r2SCAN gives Sr2YSbO6 (P21/c) a B_0 of 145 GPa. AFQMC on cohesion (with the RPA's size correction) gives β-strontium cyanamide an E_coh (AFQMC) of 5.63 eV/atom and a proportion of the cohesion energy arising from correlation effects of 37 %. r2SCAN gives Ca4AsCl5 (C2/m) a crystal density of 2.43 g/cm^3, an energy relative to competing phases of 16 meV per atom and a cohesive energy E_c of 4.20 eV/atom. PBEsol+DMFT at 600 K with a fixed double counting predicts that In2CrS4 (Imma) has a magnetic-ion character at the poorer band edge in DMFT, set to 0 if gapless or if a wide band determines the gap of 0.00 % and an average long-lived magnetic moment of the Cr atoms from DMFT of 3.90 Bohr magnetons. diffusion Monte Carlo on cohesion (with LDA's fixed nodes, against r2SCAN) predicts that NaCaCl₃ (R3̄) has a cohesive energy correction ΔE_coh from diffusion quantum Monte Carlo of 0.01 eV/atom. r2SCAN+U predicts that Ba₄FeNbO₈ (P2₁/c) has a B_0 of 80 GPa. r2SCAN+rVV10 predicts that ordered In₀.₇₅Al₀.₂₅Bi (P4̄3m) has a computed bandgap of 0.0 eV. HSE06 predicts that Tl2MnSnTe4 (I-42m) has a computed minimum direct band gap of 1.11 eV, a computed E_gap with SO coupling of 0.92 eV, a crystal density of 6.80 g/cm^3 and an energy relative to competing phases of -18 meV per atom.